Computed values

At the HSE06 on r2SCAN geometries level, an In atom (neighbours O at 2.06, 2.09, 2.09, 2.14 and 2.29 Å; nearest metal Ga at 2.94 Å; 2.35 Å from the defect) at an O vacancy (charge +2; the missing O was bonded to 3 In; nearest metals In at 2.3 Å, In at 2.5 Å, In at 2.7 Å, Ga at 3.2 Å and Ga at 3.6 Å) in InGaZnO₄ in a low-density amorphous state at 4.75 g/cm³ (remark: such values missed their lab check, which had only other elements; a learned potential made the glass) shows a C_Q (e²qQ/h) of ¹¹⁵In of 186 MHz and an electric field gradient asymmetry parameter of 0.82.

At the HSE06 on r2SCAN geometries level, an In atom (bonded to 6 O; 3.84 Å from the defect) at interstitial H (charge -1; as H on metal; nearest metals In at 1.9 Å, In at 1.9 Å, In at 2.6 Å, In at 2.6 Å and In at 3.8 Å) in amorphous In2O3 (remark: such values missed their lab check, which had only other elements; a learned potential made the glass; usually not the lowest form at this charge) shows a C_Q (e²qQ/h) of ¹¹⁵In of 348 MHz.

At the HSE06 on r2SCAN geometries level, an In atom (bonded to 6 O; 2.84 Å from the defect) at interstitial H (charge +1; as a hydroxyl; nearest metals Ga at 2.7 Å, In at 2.8 Å, In at 2.8 Å, In at 2.8 Å and Zn at 2.9 Å) in a-In–Ga–Zn–O with cation ratio In:Ga:Zn = 3:1:2 (remark: such values missed their lab check, which had only other elements; a learned potential made the glass; includes a lasting rearrangement of the glass) shows a C_Q (e²qQ/h) of ¹¹⁵In of 172 MHz.

At the HSE06 on r2SCAN geometries level, an In atom (bonded to 6 O at 2.10 to 2.35 Å) in a-In–Ga–Zn–O with cation ratio In:Ga:Zn = 2:1:2 (defect-free, quenched sample 4) (remark: such values missed their lab check, which had only other elements; a learned potential made the glass) shows a C_Q (e²qQ/h) of ¹¹⁵In of 184 MHz.

At the r2SCAN meta-GGA level, an In atom (bonded to 4 O; to 6 O without the defect; 2.49 Å from the defect) at an O vacancy holding one H (charge +1; as H on metal; the missing O was bonded to 4 In; nearest metals In at 1.9 Å, In at 2.2 Å, In at 2.5 Å, Zn at 2.9 Å and In at 2.9 Å) in amorphous oxide of In and Zn in the atomic ratio 1:2 (remark: such values missed their lab check, which had only other elements; a learned potential made the glass) shows a C_Q (e²qQ/h) of ¹¹⁵In of -246 MHz and an electric field gradient asymmetry parameter of 0.16.

According to LAK on r2SCAN geometries, an In atom (bonded to 5 O; 3.75 Å from the defect) at interstitial H (charge +1; as a hydroxyl; nearest metals Zn at 2.3 Å, Zn at 2.5 Å, In at 2.7 Å, Zn at 2.7 Å and In at 2.9 Å) in amorphous oxide of In and Zn in the atomic ratio 1:1 (remark: such values missed their lab check, which had only other elements; a learned potential made the glass; includes a lasting rearrangement of the glass) has a C_Q (e²qQ/h) of ¹¹⁵In of 248 MHz.

According to HSE06 on r2SCAN geometries, an In atom (bonded to 4 O; to 5 O without the defect; 2.65 Å from the defect) at an O vacancy holding one H (charge +1; as H on metal; the missing O was bonded to 3 In and 1 Ga; nearest metals In at 2.0 Å, Ga at 2.0 Å, In at 2.7 Å, In at 3.3 Å and Ga at 3.6 Å) in a-In–Ga–Zn–O with cation ratio In:Ga:Zn = 2:1:1 (remark: such values missed their lab check, which had only other elements; a learned potential made the glass) has a C_Q (e²qQ/h) of ¹¹⁵In of 360 MHz.

According to LAK on r2SCAN geometries, an In atom (bonded to 5 O; to 6 O without the defect; 3.92 Å from the defect) at interstitial H (charge -1; as a hydroxyl; nearest metals Zn at 2.4 Å, In at 2.5 Å, In at 2.6 Å, In at 2.9 Å and In at 3.1 Å) in a-In–Ga–Zn–O with cation ratio In:Ga:Zn = 5:1:3 (remark: such values missed their lab check, which had only other elements; a learned potential made the glass; it may ionize in a larger cell; metals trap two of the electrons, and in HSE06 such forms are almost never as stable as charge +1; includes a lasting rearrangement of the glass) has a C_Q (e²qQ/h) of ¹¹⁵In of 167 MHz.

At the HSE06 on r2SCAN geometries level, an In atom (bonded to 5 O; to 4 O without the defect; 3.41 Å from the defect) at interstitial H (charge -1; as a hydroxyl; nearest metals Zn at 2.5 Å, In at 2.8 Å, In at 2.8 Å, Ga at 3.0 Å and Ga at 3.1 Å) in amorphous In-Ga-Zn oxide (In:Ga:Zn = 4:1:1) (remark: such values missed their lab check, which had only other elements; a learned potential made the glass; it may ionize in a larger cell; metals trap two of the electrons, and in HSE06 such forms are almost never as stable as charge +1) shows a C_Q (e²qQ/h) of ¹¹⁵In of 256 MHz.